Computed values

Calculations on Ba₂GaInS₅ (Cmc2₁, no. 36) with r2SCAN+rVV10 shifted to the HSE06 gap yield a refractive index at 589 nm for light polarized along a of 2.49, a real part of the refractive index for E ∥ b at 589 nm of 2.41 and a refractive index along the c axis at 589 nm of 2.44. Calculations on ordered SrGe₀.₅Si₀.₅ (Amm2, no. 38) with r2SCAN meta-GGA yield an intensity reflection coefficient at 450 nm of 40 %, an intensity reflection coefficient at 550 nm of 42 %, an intensity reflection coefficient at 633 nm of 35 % and an intensity reflection coefficient at 650 nm of 34 %. Calculations on GaInO₃ (R3̄, no. 148) with r2SCAN meta-GGA yield an incompressibility of 202 GPa. Calculations on RuScTa (I4/mmm, no. 139) with r2SCAN meta-GGA yield a Ta–Ru nearest-neighbor distance of 2.69 angstrom and a Sc–Ru nearest-neighbor distance of 2.79 angstrom. Calculations on I₄SnV (C2/m, no. 12) with HSE06 hybrid DFT yield a largest magnitude of the magnetisation integrated over one V-centred atomic sphere of 2.72 μ_B. With r2SCAN shifted to the HSE06 gap, we obtain for B₃Ca₄LuO₁₀ (Cm, no. 8) a static refractive index n(0) of 1.72, an ε_inf of 2.95, a refractive index at 589 nm of 1.74, an optical birefringence (λ → ∞) of 0.030, a Δn at 589 nm of 0.031 and an Abbe no. of 60. With r2SCAN+rVV10, we obtain for BaGa₄Se₇ (Pc, no. 7) a Ga–Se nearest-neighbor distance of 2.36 angstrom and a Ba–Se nearest-neighbor distance of 3.41 angstrom. With r2SCAN meta-GGA, we obtain for PSTi (Immm, no. 71) an absorption cross section per unit volume of a small sphere in water from 400 to 700 nm of 7.8 μm²/μm³ and an absorption cross section per unit volume of a small sphere in water from 700 to 1350 nm of 3.9 μm²/μm³.